{"compound": "substitution of H2NSO3⁻ for H2O in aqueous [Fe(H2O)6]³⁺ to form [Fe(H2NSO3)(H2O)5]²⁺", "system": "ligand, in any protonation state: sulfamate", "method": "ωB97M-V/SMD//B3LYP-D4 with 12 explicit outer waters", "remark": "this method missed its lab check; the method's mean absolute error on like measurements is 1.8 log units", "decadic logarithm of the complexation constant at 25 °C": -0.9, "standard Gibbs energy of reaction (ΔrG°) at 25 °C [kJ/mol]": 5.4}
{"compound": "monoclinic hafnium(IV) oxide", "system": "substitutional Sn on the Hf site (Sn_Hf), total magnetization (μB): 0 for q = 0, 1 for q = -1", "method": "HISS", "remark": "one charge is never the lowest (negative U); this method missed its lab check", "(0/-) acceptor level above the valence band [eV]": 5.56, "(0/-) acceptor level below the conduction band [eV]": 1.01}
{"compound": "bare Rh(111)", "system": "surface Rh atom (bonded to 9 Rh, and to N of the adsorbate; 0.2 Å above the adsorbate-free surface's top heavy atom) beside reacted N2O (split into N2 (on Rh) and O (on Rh)), coverage 1.01 per nm²", "method": "PBEsol ΔSCF on r2SCAN+rVV10 geometries", "remark": "other products may be lower", "Rh 3d5/2 core-level binding energy (CLBE, Fermi-level reference, aligned to one measured peak) [eV]": 307.29, "Rh 3d5/2 core-level shift with respect to the substrate line [eV]": 0.08}
{"compound": "Ni_3 supported on bare W2N(001) with the tetragonal β-Mo2N structure", "system": "most stable configuration found, no reaction with the surface", "method": "r2SCAN+rVV10", "remark": "this method missed its lab check; rests on an intact structure that is metastable against reacting with the surface; the slab's magnetism may be an artefact; the surface is metastable, as it has a lower form", "energy gain per atom on clustering of isolated adatoms (positive if clustering is favourable) [eV]": 0.07, "energy cost of splitting off one atom as an isolated adatom [eV]": 0.55, "energy per atom relative to the bulk metal [eV]": 0.29, "Eb/n relative to isolated gas-phase atoms (positive = bound) [eV]": 4.56}
{"compound": "atomic Br adsorbed on Ru(0001), with a quarter layer of O in hcp hollows (2×2)", "system": "coverage 0.99 per nm²", "method": "RPBE", "remark": "not checked against measurements", "binding energy to the surface (negative if bound) [eV]": -2.55, "adsorption energy per half Br2 molecule consumed, free Br2 as reference [eV]": -1.43}
{"compound": "dysprosium-doped wurtzite GaN (33.3% of cation sites)", "system": "no applied stress, one quasirandom Ga32Dy16N48 supercell, single-domain homogeneous reversal by way of the h-BN-type structure", "method": "r2SCAN+rVV10", "remark": "not checked against measurements", "activation barrier for ferroelectric switching [meV per formula unit]": 263.8, "energy of the switched state relative to the initial state, with the dopant sites unchanged [meV per formula unit]": 1.0, "c-axis spontaneous polarization, half the polarization change on switching [μC/cm²]": 107.7}
{"compound": "OH adsorbed on bare Si(100), with buckled dimers (p(2×2))", "system": "coverage 0.85 per nm², intact", "method": "r2SCAN+rVV10", "deformation energy of the substrate [eV]": 0.50, "deformation energy of the adsorbate [eV]": 0.01, "interaction term of the adsorption energy, with adsorbate and surface in their deformed geometries [eV]": -5.04, "ΔEc,nl on adsorption (nonlocal dispersion term) [eV]": -0.06, "change in zero-point vibrational energy on adsorption [eV]": 0.13, "harmonic wavenumber of the highest-frequency adsorbate mode [cm^-1]": 3818}
{"compound": "NiSi(010) surface step CH2OH(ad) → HCHO(ad) + H(ad) (Ni/Si-terminated, cell edges b < a < c)", "method": "r2SCAN+rVV10//rev-vdW-DF2", "remark": "the same calculation in rev-vdW-DF2 missed its lab check", "activation barrier relative to the adsorbed reactant [eV]": 0.39}